Calculated properties

| Crystal | Space group | Case | Method | Remark | Result | experiment |
|---|---|---|---|---|---|---|
| ZrRuFePb | F-43m | - | vdW-DF-C09 | - | second-order elastic constant C44 94.70 GPa; Hill-averaged Poisson ratio 0.302; polycrystalline longitudinal elastic wave velocity v_l 5.164 km s⁻¹; isotropic aggregate V_S 2.752 km s⁻¹; θ_D^el 359.9 K | - |
| Al5As2Sb3 | R-3m, no. 166 | - | PET-OMAD-S (machine-learned potential) | - | second-order elastic constant C44 41.89 GPa; Hill-averaged Poisson ratio 0.304; polycrystalline longitudinal elastic wave velocity v_l 4.563 km s⁻¹; isotropic aggregate V_S 2.423 km s⁻¹; θ_D^el 292.8 K | - |
| Sc5GaAs6 | P4/mmm, no. 123 | - | PET-OMAD-S (machine-learned potential) | - | second-order elastic constant C44 23.79 GPa; Hill-averaged Poisson ratio 0.283; polycrystalline longitudinal elastic wave velocity v_l 5.200 km s⁻¹; isotropic aggregate V_S 2.859 km s⁻¹; θ_D^el 350.4 K | - |
| Ta3VC2P2 | P-3m1, no. 164 | - | PET-MAD-S 1.6 (machine-learned potential) | - | second-order elastic constant C44 178.5 GPa; Hill-averaged Poisson ratio 0.245; polycrystalline longitudinal elastic wave velocity v_l 5.929 km s⁻¹; isotropic aggregate V_S 3.446 km s⁻¹; θ_D^el 484.8 K | - |
| MnIn2 | P4/mmm, no. 123 | - | PET-OMat-S (machine-learned potential) | - | second-order elastic constant C44 44.10 GPa; Hill-averaged Poisson ratio 0.334; polycrystalline longitudinal elastic wave velocity v_l 5.082 km s⁻¹; isotropic aggregate V_S 2.537 km s⁻¹; θ_D^el 311.3 K | - |
| Hg7Se6Te | R3m | - | Stillinger-Weber (force field) | - | second-order elastic constant C44 16.22 GPa; Hill-averaged Poisson ratio 0.342; polycrystalline longitudinal elastic wave velocity v_l 2.969 km s⁻¹; isotropic aggregate V_S 1.456 km s⁻¹; θ_D^el 158.6 K | - |
| Hg4Se3Te | R3m, no. 160 | - | Stillinger-Weber (force field) | - | second-order elastic constant C44 15.68 GPa; Hill-averaged Poisson ratio 0.344; polycrystalline longitudinal elastic wave velocity v_l 2.929 km s⁻¹; isotropic aggregate V_S 1.430 km s⁻¹; θ_D^el 154.9 K | - |
| TaPd2Au | I4/mmm | - | PET-OMat-S (machine-learned potential) | - | second-order elastic constant C44 84.37 GPa; Hill-averaged Poisson ratio 0.347; polycrystalline longitudinal elastic wave velocity v_l 4.357 km s⁻¹; isotropic aggregate V_S 2.111 km s⁻¹; θ_D^el 279.4 K | - |
| In2GaAlAs4 | P3m1, no. 156 | - | PET-OMAD-S (machine-learned potential) | - | second-order elastic constant C44 24.67 GPa; Hill-averaged Poisson ratio 0.289; calculated Vickers hardness (empirical relation) 4.372 GPa; polycrystalline longitudinal elastic wave velocity v_l 4.375 km s⁻¹; isotropic aggregate V_S 2.384 km s⁻¹; θ_D^el 268.9 K | - |
| Ni2NbGe2 | I4/mmm | - | PET-OMat-S (machine-learned potential) | - | second-order elastic constant C44 53.10 GPa; Hill-averaged Poisson ratio 0.375; polycrystalline longitudinal elastic wave velocity v_l 5.271 km s⁻¹; isotropic aggregate V_S 2.360 km s⁻¹; θ_D^el 327.6 K | - |
| InGa5PSb5 | P3m1, no. 156 | - | DFT (r2SCAN) | - | second-order elastic constant C44 29.36 GPa; Hill-averaged Poisson ratio 0.250; calculated Vickers hardness (empirical relation) 4.857 GPa; polycrystalline longitudinal elastic wave velocity v_l 4.241 km s⁻¹; isotropic aggregate V_S 2.447 km s⁻¹; θ_D^el 265.1 K | - |
| Li2CdGe | Fm-3m, no. 225 | - | DFT (LDA) | - | second-order elastic constant C44 56.64 GPa; Hill-averaged Poisson ratio 0.283 | - |
| TiAg2Al | Fm-3m, no. 225 | in the TiCu2Al lattice | DFT-PBEsol | - | second-order elastic constant C44 157.7 GPa; Hill-averaged Poisson ratio 0.402 | - |
| NiCo6Ge | P-6m2 | - | PET-OMat-S (machine-learned potential) | - | second-order elastic constant C44 69.80 GPa; Hill-averaged Poisson ratio 0.307; polycrystalline longitudinal elastic wave velocity v_l 5.638 km s⁻¹; isotropic aggregate V_S 2.974 km s⁻¹; θ_D^el 443.6 K | - |
| BaCuSn3 | I4mm, no. 107 | - | SevenNet-l3i5 (machine-learned potential) | - | second-order elastic constant C44 9.30 GPa; Hill-averaged Poisson ratio 0.397; polycrystalline longitudinal elastic wave velocity v_l 2.874 km s⁻¹; isotropic aggregate V_S 1.187 km s⁻¹; θ_D^el 132.4 K | - |
| Sc2FeAl4Si2 | I4/mmm, no. 139 | - | SevenNet-l3i5 (machine-learned potential) | - | second-order elastic constant C44 36.52 GPa; Hill-averaged Poisson ratio 0.314; polycrystalline longitudinal elastic wave velocity v_l 6.791 km s⁻¹; isotropic aggregate V_S 3.538 km s⁻¹; θ_D^el 461.0 K | - |
| Ti2TaC | P6_3/mmc, no. 194 | - | PET-OMat-S (machine-learned potential) | doubtful: the cell is unstable against strain in DFT | second-order elastic constant C44 21.82 GPa; Hill-averaged Poisson ratio 0.411; polycrystalline longitudinal elastic wave velocity v_l 4.862 km s⁻¹; isotropic aggregate V_S 1.888 km s⁻¹; θ_D^el 261.7 K | - |
| Cs2AgCuBr6 | I4/mmm | - | DFT-PBEsol | - | second-order elastic constant C44 8.54 GPa; Hill-averaged Poisson ratio 0.280; polycrystalline longitudinal elastic wave velocity v_l 2.356 km s⁻¹; isotropic aggregate V_S 1.302 km s⁻¹; θ_D^el 138.6 K | - |
| Ti | Fm-3m, no. 225 | - | DFT (r2SCAN) | - | second-order elastic constant C44 66.38 GPa; Hill-averaged Poisson ratio 0.345; polycrystalline longitudinal elastic wave velocity v_l 6.027 km s⁻¹; isotropic aggregate V_S 2.934 km s⁻¹; θ_D^el 379.1 K | Ti (P63/mmc): Poisson's ratio 0.31 (polycrystal, 298 K, typical value, isotropic), longitudinal speed of sound 6070 m/s, or 6.07 km/s (298 K), transverse speed of sound 3.11 km/s (polycrystal, 293 K); Ti (α, A3, P63/mmc): Debye temperature 415 K |
| GaAl3P3As | P3m1, no. 156 | - | MACE-MPA-0 (machine-learned potential) | - | second-order elastic constant C44 34.47 GPa; Hill-averaged Poisson ratio 0.301; calculated Vickers hardness (empirical relation) 6.062 GPa; polycrystalline longitudinal elastic wave velocity v_l 6.763 km s⁻¹; isotropic aggregate V_S 3.611 km s⁻¹; θ_D^el 432.1 K | - |
| Pb4TaNbO9 | P3c1, no. 158 | - | MACE-MPA-0 (machine-learned potential) | - | second-order elastic constant C44 19.31 GPa; Hill-averaged Poisson ratio 0.329; polycrystalline longitudinal elastic wave velocity v_l 2.935 km s⁻¹; isotropic aggregate V_S 1.482 km s⁻¹; θ_D^el 192.4 K | - |
| Pt4Ag3 | R3, no. 146 | - | EAM (force field) | - | second-order elastic constant C44 52.52 GPa; Hill-averaged Poisson ratio 0.377; polycrystalline longitudinal elastic wave velocity v_l 4.184 km s⁻¹; isotropic aggregate V_S 1.861 km s⁻¹; θ_D^el 252.6 K | - |
| La2PAs | P4/mmm, no. 123 | - | MACE-MPA-0 (machine-learned potential) | - | second-order elastic constant C44 35.73 GPa; Hill-averaged Poisson ratio 0.222; polycrystalline longitudinal elastic wave velocity v_l 4.750 km s⁻¹; isotropic aggregate V_S 2.840 km s⁻¹; θ_D^el 305.4 K | - |
| In5AlP3Sb3 | P3m1, no. 156 | - | DFT (r2SCAN) | - | second-order elastic constant C44 24.42 GPa; Hill-averaged Poisson ratio 0.286; calculated Vickers hardness (empirical relation) 4.154 GPa; polycrystalline longitudinal elastic wave velocity v_l 4.285 km s⁻¹; isotropic aggregate V_S 2.347 km s⁻¹; θ_D^el 252.6 K | - |
| Ta8Pt | I4/mmm, no. 139 | - | EAM (force field) | - | second-order elastic constant C44 81.64 GPa; Hill-averaged Poisson ratio 0.350; polycrystalline longitudinal elastic wave velocity v_l 4.035 km s⁻¹; isotropic aggregate V_S 1.938 km s⁻¹; θ_D^el 248.0 K | - |
| YbZn2P2 | P-3m1, no. 164 | - | DFT (r2SCAN) | - | second-order elastic constant C44 46.20 GPa; Hill-averaged Poisson ratio 0.241; polycrystalline longitudinal elastic wave velocity v_l 4.683 km s⁻¹; isotropic aggregate V_S 2.736 km s⁻¹; θ_D^el 341.9 K | - |
| InGa3N2As2 | R3m, no. 160 | at 8 GPa | DFT (r2SCAN) | - | second-order elastic constant C44 26.58 GPa; Hill-averaged Poisson ratio 0.346; polycrystalline longitudinal elastic wave velocity v_l 5.343 km s⁻¹; isotropic aggregate V_S 2.590 km s⁻¹; θ_D^el 339.8 K | - |
| Pt3Mn4 | R3 | - | PET-OMat-S (machine-learned potential) | not the ground state | second-order elastic constant C44 49.89 GPa; Hill-averaged Poisson ratio 0.396; polycrystalline longitudinal elastic wave velocity v_l 4.880 km s⁻¹; isotropic aggregate V_S 2.022 km s⁻¹; θ_D^el 281.4 K | - |
| KCuC2 | P4/mmm, no. 123 | - | SevenNet-0 (machine-learned potential) | - | second-order elastic constant C44 1.70 GPa; Hill-averaged Poisson ratio 0.280 | - |
| Co2WGe3 | P-4m2 | on the lattice of Co2WSi3 | MACE-MPA-0 (machine-learned potential) | - | second-order elastic constant C44 47.19 GPa; Hill-averaged Poisson ratio 0.398; polycrystalline longitudinal elastic wave velocity v_l 5.800 km s⁻¹; isotropic aggregate V_S 2.388 km s⁻¹; θ_D^el 335.6 K | - |
| Li2CdSi | Fm-3m, no. 225 | - | DFT (LDA) | - | second-order elastic constant C44 63.08 GPa; Hill-averaged Poisson ratio 0.305 | - |
| Mn4SiC2As | P-6m2, no. 187 | - | PET-OMat-S (machine-learned potential) | not the ground state | second-order elastic constant C44 7.91 GPa; Hill-averaged Poisson ratio 0.414; polycrystalline longitudinal elastic wave velocity v_l 5.310 km s⁻¹; isotropic aggregate V_S 2.034 km s⁻¹; θ_D^el 308.3 K | - |